First-principles data

When In on Hf's site next to a vacancy of O in monoclinic HfO2 (P21/c) (charge +2, spin 1/2, on the O site with 3 Hf at a mean 2.08 Å, about C1 symmetry, nucleus: O with 2 Hf at 2.19 to 2.27 Å, 1 In at 2.20 Å and 1 O at 2.50 Å, with the most spin) is calculated with HSE06, the ¹⁷O isotropic hyperfine coupling constant is -49.7 MHz, the axial component of the ¹⁷O hyperfine tensor, (A∥ − A_iso)/2 is -117 MHz, the ¹⁷O C_Q is -12.9 MHz, the asymmetry of the EFG tensor is 0.26, the integrated spin magnetization in the atom's Voronoi volume is 0.777 electrons and the N_s↑ − N_s↓ in the atom's PAW sphere is 0.012 electrons. When a C dopant on an O site neighboring H at an interstitial site in α-quartz SiO₂ (charge 0, spin 1/2, about C1 symmetry, nucleus: O with 2 Si at 1.61 Å, 3.3 Å from the atom with the most spin) is calculated with PBEsol on HSE06 geometries, the ¹⁷O isotropic hyperfine coupling constant is -4.84 MHz, the axial component of the ¹⁷O hyperfine tensor, (A∥ − A_iso)/2 is -1.23 MHz, the ¹⁷O C_Q is -5.18 MHz and the integrated spin magnetization in the atom's Voronoi volume is 0.011 electrons.